Simulation summary

Formula & System & Method & Remark & Result \\
\hline
elementary step CH3C(C)C* + * → CH3CC* + C* on Rh(111) & - & rev-vdW-DF2 & not checked against measurements & reaction energy (each species adsorbed separately) 0.06 eV \\
AlN(0001) with 3/4 ML NH2 and 1/4 ML NH3 on the top-layer Al atoms & reaction N-H* + Mo(C6H6)2 → N-Mo(C6H6)(C6H6·H)*, 1.00 nm² cell & HSE06-D3(BJ)//r²SCAN+rVV10 & not checked against measurements; a structure isn't fully relaxed; the polar slab has an unscreened field & reaction energy (from the separated reactants to the adsorbed products) 1.79 eV \\
bare Ru(0001) & reaction RuO4 → RuO3* + O* at a full inhibitor layer of benzotriazole (bound by benzotriazole → C6H5N3*; 1.9 per nm²), less one molecule per cell,, 1.57 nm² cell & optB88-vdW//r²SCAN+rVV10 & not checked against measurements; its electronic state is in doubt & reaction energy (from the separated reactants to the adsorbed products) -4.57 eV \\
Al(CH2CHCH2)I(a) → AlI(a) + CH2CHCH2(a), NiAl(110), Al/Ni termination & - & rev-vdW-DF2 & this method puts whole depositions too far uphill & reaction energy (each species adsorbed separately) 0.28 eV \\